First-principles data

LaCoGeN in P4/nmm; DFT-PBEsol; stiffness matrix element C33 270.9 GPa; stiffness matrix element C44 73.61 GPa; Voigt-Reuss-Hill Poisson ratio ν<sub>VRH</sub> 0.296; longitudinal wave velocity of the polycrystalline aggregate 5.597 km s⁻¹; v<sub>t</sub> (polycrystal) 3.012 km s⁻¹; Θ<sub>D</sub> (elastic) 401.5 K
tetragonal Hf<sub>2</sub>WSi<sub>2</sub> in P4/mbm; DFT (r2SCAN); stiffness matrix element C33 277.6 GPa; stiffness matrix element C44 153.0 GPa; Voigt-Reuss-Hill Poisson ratio ν<sub>VRH</sub> 0.231; longitudinal wave velocity of the polycrystalline aggregate 5.466 km s⁻¹; v<sub>t</sub> (polycrystal) 3.235 km s⁻¹; Θ<sub>D</sub> (elastic) 419.0 K
tetragonal Rh<sub>4</sub>NiIn<sub>5</sub> in P4/mmm; DFT-PBEsol; stiffness matrix element C33 190.3 GPa; stiffness matrix element C44 85.97 GPa; Voigt-Reuss-Hill Poisson ratio ν<sub>VRH</sub> 0.349; longitudinal wave velocity of the polycrystalline aggregate 4.707 km s⁻¹; v<sub>t</sub> (polycrystal) 2.264 km s⁻¹; Θ<sub>D</sub> (elastic) 300.9 K
hexagonal Hf<sub>6</sub>ZrTi<sub>2</sub> in P6/mmm; DFT-PBEsol; stiffness matrix element C33 234.5 GPa; stiffness matrix element C44 47.46 GPa; Voigt-Reuss-Hill Poisson ratio ν<sub>VRH</sub> 0.281; longitudinal wave velocity of the polycrystalline aggregate 4.113 km s⁻¹; v<sub>t</sub> (polycrystal) 2.271 km s⁻¹; Θ<sub>D</sub> (elastic) 275.1 K
CuHfP2 in P4/nmm; WC; stiffness matrix element C33 226.8 GPa; stiffness matrix element C44 66.98 GPa; Voigt-Reuss-Hill Poisson ratio ν<sub>VRH</sub> 0.299; longitudinal wave velocity of the polycrystalline aggregate 5.342 km s⁻¹; v<sub>t</sub> (polycrystal) 2.860 km s⁻¹; Θ<sub>D</sub> (elastic) 389.5 K
Hf2TiSi2 in P4/mbm; DFT-PBEsol; stiffness matrix element C33 224.4 GPa; stiffness matrix element C44 136.3 GPa; Voigt-Reuss-Hill Poisson ratio ν<sub>VRH</sub> 0.221; longitudinal wave velocity of the polycrystalline aggregate 5.681 km s⁻¹; v<sub>t</sub> (polycrystal) 3.402 km s⁻¹; Θ<sub>D</sub> (elastic) 437.7 K
tetragonal RuRhNiAl<sub>3</sub> in P4mm; hybrid DFT (HSE06); stiffness matrix element C33 382.1 GPa; stiffness matrix element C44 111.0 GPa; Voigt-Reuss-Hill Poisson ratio ν<sub>VRH</sub> 0.257
rhombohedral Pb<sub>2</sub>Cd<sub>2</sub>SnSe<sub>5</sub> in R-3m; DFT-PBEsol; stiffness matrix element C33 81.91 GPa; stiffness matrix element C44 30.39 GPa; Voigt-Reuss-Hill Poisson ratio ν<sub>VRH</sub> 0.322; longitudinal wave velocity of the polycrystalline aggregate 3.524 km s⁻¹; v<sub>t</sub> (polycrystal) 1.804 km s⁻¹; Θ<sub>D</sub> (elastic) 204.5 K
BaPdInSn2 in I4mm; DFT-PBEsol; stiffness matrix element C33 95.22 GPa; stiffness matrix element C44 26.12 GPa; Voigt-Reuss-Hill Poisson ratio ν<sub>VRH</sub> 0.312; longitudinal wave velocity of the polycrystalline aggregate 3.598 km s⁻¹; v<sub>t</sub> (polycrystal) 1.881 km s⁻¹; Θ<sub>D</sub> (elastic) 210.3 K
rhombohedral Ta<sub>6</sub>VC<sub>7</sub> in R-3m; DFT-PBEsol; stiffness matrix element C33 575.2 GPa; stiffness matrix element C44 270.8 GPa; Voigt-Reuss-Hill Poisson ratio ν<sub>VRH</sub> 0.224
Nb<sub>2</sub>CuC MAX phase; DFT-PBEsol; stiffness matrix element C33 265.8 GPa; stiffness matrix element C44 30.74 GPa; Voigt-Reuss-Hill Poisson ratio ν<sub>VRH</sub> 0.375; longitudinal wave velocity of the polycrystalline aggregate 5.744 km s⁻¹; v<sub>t</sub> (polycrystal) 2.568 km s⁻¹; Θ<sub>D</sub> (elastic) 360.6 K
tetragonal Sc<sub>3</sub>HfCu<sub>2</sub> in P4/mmm; DFT-PBEsol; stiffness matrix element C33 131.5 GPa; stiffness matrix element C44 55.11 GPa; Voigt-Reuss-Hill Poisson ratio ν<sub>VRH</sub> 0.290; longitudinal wave velocity of the polycrystalline aggregate 4.753 km s⁻¹; v<sub>t</sub> (polycrystal) 2.587 km s⁻¹; Θ<sub>D</sub> (elastic) 325.5 K
hexagonal Sc<sub>3</sub>Rh<sub>2</sub>In<sub>3</sub> in P-62m; DFT-PBEsol; stiffness matrix element C33 129.1 GPa; stiffness matrix element C44 51.75 GPa; Voigt-Reuss-Hill Poisson ratio ν<sub>VRH</sub> 0.311; longitudinal wave velocity of the polycrystalline aggregate 4.675 km s⁻¹; v<sub>t</sub> (polycrystal) 2.446 km s⁻¹; Θ<sub>D</sub> (elastic) 304.2 K
rhombohedral SrCa<sub>8</sub>Pd<sub>6</sub> in R-3; DFT-PBEsol; stiffness matrix element C33 66.46 GPa; stiffness matrix element C44 25.69 GPa; Voigt-Reuss-Hill Poisson ratio ν<sub>VRH</sub> 0.311; longitudinal wave velocity of the polycrystalline aggregate 3.909 km s⁻¹; v<sub>t</sub> (polycrystal) 2.046 km s⁻¹; Θ<sub>D</sub> (elastic) 230.9 K
C40 TaGe2 in P6422; DFT-PBEsol; stiffness matrix element C33 425.0 GPa; stiffness matrix element C44 107.9 GPa; Voigt-Reuss-Hill Poisson ratio ν<sub>VRH</sub> 0.215; longitudinal wave velocity of the polycrystalline aggregate 5.312 km s⁻¹; v<sub>t</sub> (polycrystal) 3.201 km s⁻¹; Θ<sub>D</sub> (elastic) 419.8 K
rhombohedral Ca<sub>2</sub>LaN<sub>2</sub> in R-3m; DFT-PBEsol; stiffness matrix element C33 70.25 GPa; stiffness matrix element C44 2.62 GPa; Voigt-Reuss-Hill Poisson ratio ν<sub>VRH</sub> 0.342
TaV3Ga2C2 in P3m1; DFT-PBEsol; stiffness matrix element C33 314.6 GPa; stiffness matrix element C44 150.9 GPa; Voigt-Reuss-Hill Poisson ratio ν<sub>VRH</sub> 0.226
hexagonal La<sub>6</sub>ZnBi<sub>2</sub> in P-62m; DFT-PBEsol; stiffness matrix element C33 60.63 GPa; stiffness matrix element C44 24.94 GPa; Voigt-Reuss-Hill Poisson ratio ν<sub>VRH</sub> 0.340; longitudinal wave velocity of the polycrystalline aggregate 3.051 km s⁻¹; v<sub>t</sub> (polycrystal) 1.504 km s⁻¹; Θ<sub>D</sub> (elastic) 159.3 K
tetragonal AgZnPS<sub>4</sub> in I-4; DFT-PBEsol; stiffness matrix element C33 60.67 GPa; stiffness matrix element C44 24.12 GPa; frequency of the highest optical mode at Γ in the computed cell 526.1 cm-1; Voigt-Reuss-Hill Poisson ratio ν<sub>VRH</sub> 0.310; longitudinal wave velocity of the polycrystalline aggregate 4.175 km s⁻¹; v<sub>t</sub> (polycrystal) 2.189 km s⁻¹
rhombohedral Ti<sub>2</sub>In<sub>2</sub>N in R-3m; DFT-PBEsol; stiffness matrix element C33 231.6 GPa; stiffness matrix element C44 49.72 GPa; Voigt-Reuss-Hill Poisson ratio ν<sub>VRH</sub> 0.286; longitudinal wave velocity of the polycrystalline aggregate 5.196 km s⁻¹; v<sub>t</sub> (polycrystal) 2.846 km s⁻¹; Θ<sub>D</sub> (elastic) 373.9 K
CoPt3Se6 in R-3; DFT (r2SCAN); stiffness matrix element C33 65.68 GPa; stiffness matrix element C44 12.76 GPa; Voigt-Reuss-Hill Poisson ratio ν<sub>VRH</sub> 0.349; longitudinal wave velocity of the polycrystalline aggregate 3.273 km s⁻¹; v<sub>t</sub> (polycrystal) 1.575 km s⁻¹; Θ<sub>D</sub> (elastic) 193.2 K
Ti4VIr3 in I4/mmm; DFT-PBEsol; stiffness matrix element C33 378.9 GPa; stiffness matrix element C44 83.81 GPa; Voigt-Reuss-Hill Poisson ratio ν<sub>VRH</sub> 0.330; longitudinal wave velocity of the polycrystalline aggregate 5.396 km s⁻¹; v<sub>t</sub> (polycrystal) 2.718 km s⁻¹; Θ<sub>D</sub> (elastic) 373.2 K
tetragonal BaScSn in P4/nmm; DFT-PBEsol; stiffness matrix element C33 44.63 GPa; stiffness matrix element C44 12.68 GPa; Voigt-Reuss-Hill Poisson ratio ν<sub>VRH</sub> 0.313; longitudinal wave velocity of the polycrystalline aggregate 3.330 km s⁻¹; v<sub>t</sub> (polycrystal) 1.736 km s⁻¹; Θ<sub>D</sub> (elastic) 180.8 K
rhombohedral MgPb<sub>3</sub>S<sub>4</sub> in R-3m; DFT-PBEsol; stiffness matrix element C33 99.35 GPa; stiffness matrix element C44 46.34 GPa; Voigt-Reuss-Hill Poisson ratio ν<sub>VRH</sub> 0.286; longitudinal wave velocity of the polycrystalline aggregate 3.951 km s⁻¹; v<sub>t</sub> (polycrystal) 2.165 km s⁻¹; Θ<sub>D</sub> (elastic) 250.4 K
Ba3SrSi8 in P-3m1; DFT-PBEsol; stiffness matrix element C33 73.21 GPa; stiffness matrix element C44 52.24 GPa; mixing enthalpy with respect to P-3m1 BaSi<sub>2</sub> and P-3m1 SrSi<sub>2</sub> 2.571 meV/atom; Voigt-Reuss-Hill Poisson ratio ν<sub>VRH</sub> 0.215; longitudinal wave velocity of the polycrystalline aggregate 5.125 km s⁻¹; v<sub>t</sub> (polycrystal) 3.087 km s⁻¹
hexagonal La<sub>3</sub>Rh<sub>2</sub>PtSn<sub>3</sub> in P-62m; DFT-PBEsol; stiffness matrix element C33 169.1 GPa; stiffness matrix element C44 52.57 GPa; Voigt-Reuss-Hill Poisson ratio ν<sub>VRH</sub> 0.319; longitudinal wave velocity of the polycrystalline aggregate 4.143 km s⁻¹; v<sub>t</sub> (polycrystal) 2.136 km s⁻¹; Θ<sub>D</sub> (elastic) 252.1 K
hexagonal Sc<sub>3</sub>PdGa<sub>5</sub> in P-62m; hybrid DFT (HSE06); stiffness matrix element C33 187.7 GPa; stiffness matrix element C44 89.48 GPa; Voigt-Reuss-Hill Poisson ratio ν<sub>VRH</sub> 0.213
tetragonal Zr<sub>4</sub>NbC<sub>5</sub> in I4/mmm; DFT-PBEsol; stiffness matrix element C33 544.8 GPa; stiffness matrix element C44 167.9 GPa; Voigt-Reuss-Hill Poisson ratio ν<sub>VRH</sub> 0.205
Hf4AuZnC2 in P-6m2; DFT-PBEsol; stiffness matrix element C33 252.6 GPa; stiffness matrix element C44 59.39 GPa; Voigt-Reuss-Hill Poisson ratio ν<sub>VRH</sub> 0.281; longitudinal wave velocity of the polycrystalline aggregate 4.393 km s⁻¹; v<sub>t</sub> (polycrystal) 2.425 km s⁻¹; Θ<sub>D</sub> (elastic) 319.4 K
hexagonal Zr<sub>3</sub>Ti<sub>3</sub>GeSi<sub>2</sub> in P-62m; DFT-PBEsol; stiffness matrix element C33 201.0 GPa; stiffness matrix element C44 106.7 GPa; Voigt-Reuss-Hill Poisson ratio ν<sub>VRH</sub> 0.250; longitudinal wave velocity of the polycrystalline aggregate 6.707 km s⁻¹; v<sub>t</sub> (polycrystal) 3.874 km s⁻¹; Θ<sub>D</sub> (elastic) 494.8 K
tetragonal BaGeP<sub>2</sub> in I-42d; DFT (r2SCAN); stiffness matrix element C33 54.08 GPa; stiffness matrix element C44 23.41 GPa; Voigt-Reuss-Hill Poisson ratio ν<sub>VRH</sub> 0.287; longitudinal wave velocity of the polycrystalline aggregate 4.438 km s⁻¹; v<sub>t</sub> (polycrystal) 2.427 km s⁻¹; Θ<sub>D</sub> (elastic) 272.2 K
rhombohedral Ti<sub>7</sub>C<sub>2</sub>N<sub>5</sub> in R-3m; DFT-PBEsol; stiffness matrix element C33 532.7 GPa; stiffness matrix element C44 222.7 GPa; Voigt-Reuss-Hill Poisson ratio ν<sub>VRH</sub> 0.215